HSE06 ΔSCF on r²SCAN geometries gives an O atom (neighbours Ga at 1.91 Å (which has 5 O), Zn at 1.97 Å (4 O), Ga at 1.98 Å (4 O), In at 2.23 Å (6 O); 2.34 Å from the defect) at an O vacancy (charge 0; the missing O was bonded to 1 In, 2 Ga and 1 Zn; nearest metals In at 1.6 Å, Ga at 1.6 Å, Ga at 2.7 Å, Zn at 3.1 Å and Ga at 3.2 Å) in In-Ga-Zn oxide (amorphous, 3:2:1 metal atomic ratio) (remark: not checked against measurements; a learned potential made the glass; the structure isn't a minimum in HSE06) an EB(O 1s) − ⟨EB(O 1s, defect-free film)⟩ of 0.30 eV. RPBE//rev-vdW-DF2 gives the SiH4(a) + Br(a) → SiH3(a) + HBr(a) step on the Si termination of HfSi(210) (axis lengths b < c < a) (remark: not checked against measurements) a ΔEr (each adsorbed species calculated separately) of 1.46 eV. rev-vdW-DF2//r²SCAN+rVV10 gives the removal of one surface atom as InCl3(g) on initially bare amorphous InGaZnO4, after adsorbing 6.0 HCl per nm² (1.16 nm² cell) (remark: not checked against measurements; a rebuilt layer, which a real surface needn't reach; an upper bound; one patch of a glass that a learned potential made) a removal energy at the easiest site found, with any ligands taken from the surface of 3.95 eV. RPBE//rev-vdW-DF2 gives the reaction RhCl3* → RhCl2* + Cl* on Rh(111) precovered with 9.9 O per nm² (1.01 nm² cell) (remark: the layer rearranges into a higher form than its reference, and a lower one may exist; the search may have missed a lower arrangement of the layer; the clean surface's value is doubtful) a change in apparent activation energy relative to the clean surface, both measured from the gas phase of 2.79 eV.